Computed values

| crystal | space group | case | method | remark | result |
|---|---|---|---|---|---|
| 4H-SiC | P6_3mc | Cd_Si, 4H polytype, charge 0, spin 1, on the hexagonal site of Si, about Cs symmetry, nucleus: Si with 4 C at 1.83 to 1.90 Å, 1.83 Å from the atom with the most spin, mean of 2 alike | DFT-HSE06 | - | atomic spin population (Voronoi partitioning) -0.001 electrons; spin-up minus spin-down s occupation in the atom's PAW sphere -0.003 electrons; PAW-sphere p spin population of the atom -0.006 electrons; integrated d spin density inside the atomic PAW sphere 0.006 electrons |
| monoclinic HfO2 | P2_1/c | Ir_i, charge 0, spin 1/2, about C1 symmetry, nucleus: Ir with 4 O at 2.07 to 2.47 Å and 4 Hf at 2.51 to 2.83 Å, part of the defect and with the most spin | DD-PBE0 on HSE06 geometries | this charge is never the stable one | atomic spin population (Voronoi partitioning) 0.572 electrons |
| diamond cubic Si | Fd-3m | Zn on Si's site next to interstitial Ni, charge -1, spin 1/2, about Cs symmetry, nucleus: Si with 4 Si at 2.33 to 2.36 Å, 4.52 Å from the atom with the most spin, mean of 2 alike | r2SCAN on HSE06 geometries | - | atomic spin population (Voronoi partitioning) 0.025 electrons |
| monoclinic ZrO2 | - | Cl_O–Ga_Zr pair, charge -1, spin 1/2, on the O site with 3 Zr at a mean 2.09 Å, about C1 symmetry, nucleus: Zr with 7 O at 2.05 to 2.30 Å, 3.29 Å from the atom with the most spin | PBEsol on HSE06 geometries | this charge is never the stable one | atomic spin population (Voronoi partitioning) 0.048 electrons |
| zircon-type HfSiO4 | - | vanadium-on-hafnium substitution, charge -2, spin 3/2, about C2v symmetry, nucleus: V with 6 O at 2.12 to 2.22 Å, part of the defect and with the most spin | DD-PBE0 on HSE06 geometries | - | atomic spin population (Voronoi partitioning) 2.735 electrons |
| HfZrO4 | Pc | Al on Hf's site next to Ga on Hf's site, polar orthorhombic phase, Hf and Zr in alternate (001) planes, charge -1, spin 1/2, about C1 symmetry, nucleus: Hf with 7 O at 2.05 to 2.30 Å, 3.59 Å from the atom with the most spin | DD-PBE0 on HSE06 geometries | this charge is never the stable one | atomic spin population (Voronoi partitioning) 0.001 electrons |